Simulation summary

Formula	Space group	Case	Method	Result	experimental value
RuO4	C2/c	-0.75% uniaxial strain along [100]	r2SCAN+D3(BJ)	onset of the high-absorption region (α ≥ 10/μm) 2.796 eV; optical reflectance for 589 nm light 23.34 %; index of refraction at 589 nm 2.869; imaginary refractive index (589 nm) 0.000; index of refraction at 193 nm 1.756; imaginary refractive index (193 nm) 1.476	-
orthorhombic La₄GeZrO₁₀	Amm2, no. 38	-	HSE06	onset of the high-absorption region (α ≥ 10/μm) 5.810 eV; optical reflectance for 589 nm light 10.11 %; index of refraction at 589 nm 1.933; imaginary refractive index (589 nm) 0.000; index of refraction at 193 nm 2.504; imaginary refractive index (193 nm) 0.306	-
tetragonal LuScCu₂O₂Se₂	P4mm, no. 99	-4.5% uniaxial strain along [110], other dimensions held	HSE06	onset of the high-absorption region (α ≥ 10/μm) 3.163 eV; optical reflectance for 589 nm light 23.98 %; index of refraction at 589 nm 2.920; imaginary refractive index (589 nm) 0.000; index of refraction at 193 nm 2.810; imaginary refractive index (193 nm) 1.362	-
trigonal ordered Hg₀.₂₅Cd₀.₇₅S₀.₈₇₅Se₀.₁₂₅	P3m1, no. 156	on the lattice of Pb2Cd6S7Se	r²SCAN	onset of the high-absorption region (α ≥ 10/μm) 2.455 eV; optical reflectance for 589 nm light 20.62 %; index of refraction at 589 nm 2.617; imaginary refractive index (589 nm) 0.325; index of refraction at 193 nm 2.525; imaginary refractive index (193 nm) 1.283	-
tetragonal potassium aluminum selenide KAlSe₂	I4/mcm, no. 140	+2.4% biaxial strain in the (001) plane, other dimensions held	PBEsol	onset of the high-absorption region (α ≥ 10/μm) 3.680 eV; optical reflectance for 589 nm light 18.81 %; index of refraction at 589 nm 2.531; imaginary refractive index (589 nm) 0.000; index of refraction at 193 nm 1.927; imaginary refractive index (193 nm) 2.015	-
perovskite SrBiO₃	-	-	r²SCAN	onset of the high-absorption region (α ≥ 10/μm) 1.414 eV; index of refraction at 589 nm 1.643; imaginary refractive index (589 nm) 0.582; index of refraction at 193 nm 2.186; imaginary refractive index (193 nm) 1.302	-
monoclinic HfZrPtS₃Se₃	Cm, no. 8	-	rev-vdW-DF2	onset of the high-absorption region (α ≥ 10/μm) 1.264 eV; optical reflectance for 589 nm light 43.58 %; index of refraction at 589 nm 3.785; index of refraction at 193 nm 1.824; imaginary refractive index (193 nm) 1.891	-
tetragonal Li₂BaSiO₄	I4̄2m, no. 121	+1% biaxial strain in the (100) plane	GW (G₀W₀@HSE06)	onset of the high-absorption region (α ≥ 10/μm) 8.580 eV; optical reflectance for 589 nm light 6.100 %; index of refraction at 589 nm 1.656; imaginary refractive index (589 nm) 0.000; index of refraction at 193 nm 1.814; imaginary refractive index (193 nm) 0.000	-
MgLiCuSnSTe3	P1	-	HSE06	onset of the high-absorption region (α ≥ 10/μm) 2.296 eV; optical reflectance for 589 nm light 24.92 %; index of refraction at 589 nm 2.957; imaginary refractive index (589 nm) 0.312; index of refraction at 193 nm 2.247; imaginary refractive index (193 nm) 1.966	-
epsilon-Bi₂O₃	Pccn, no. 56	+2% uniaxial strain along [100]	DD-RSH-CAM	onset of the high-absorption region (α ≥ 10/μm) 4.630 eV; optical reflectance for 589 nm light 14.38 %; index of refraction at 589 nm 2.222; imaginary refractive index (589 nm) 0.000; index of refraction at 193 nm 2.619; imaginary refractive index (193 nm) 1.312	unstrained Bi2O3 (P21/c): refractive index = 2.48 (at 580 nm)
trigonal Al₆TeSe₂S₃	P3m1, no. 156	-	HSE06+D3	onset of the high-absorption region (α ≥ 10/μm) 3.421 eV; optical reflectance for 589 nm light 19.30 %; index of refraction at 589 nm 2.567; imaginary refractive index (589 nm) 0.000; index of refraction at 193 nm 2.427; imaginary refractive index (193 nm) 2.170	-
hexagonal magnesium lutetium oxide Mg₂Lu₂O₅	P6₃/mmc, no. 194	-	TASK	onset of the high-absorption region (α ≥ 10/μm) 6.121 eV; optical reflectance for 589 nm light 7.182 %; index of refraction at 589 nm 1.732; imaginary refractive index (589 nm) 0.000; index of refraction at 193 nm 2.064; imaginary refractive index (193 nm) 0.207	-